Calculated properties

Crystal & Space group & Case & Functional & Remark & ²⁹Si isotropic hyperfine coupling constant [MHz] & ²⁹Si anisotropic HFCC A$_{aniso}$ (A∥ = A$_{iso}$ + 2A_aniso) [MHz] \\
\hline
3C-SiC & #216 & Ir on the Si site, 3C polytype, charge 0, spin 1/2, about Cs symmetry, nucleus: Si with 4 C at 1.88 to 1.91 Å, 3.1 Å from the atom with the most spin & r²SCAN on HSE06 geometries & probably depends on the cell's size; the isotropic part lacks core polarization & -7.87 & -0.64 \\
diamond cubic Si & #227 & Sb–S defect pair (Sb$_{\mathrm{Si}}$–S$_{\mathrm{Si}}$), charge 0, spin 1/2, about C3v symmetry, nucleus: Si with 4 Si at 2.35 to 2.37 Å, 3.75 Å from the atom with the most spin, mean of 6 alike & r²SCAN on HSE06 geometries & the cell is far too small for this state; the isotropic part lacks core polarization & -16.0 & -0.82 \\
beta-Si3N4 & P63/m & C on Si's site next to Mg on Si's site, charge -1, spin 1/2, about C1 symmetry, nucleus: Si with 4 N at 1.70 to 1.74 Å, 1.7 Å from the atom with the most spin & PBEsol on HSE06 geometries & the isotropic part lacks core polarization & 21.6 & -0.91 \\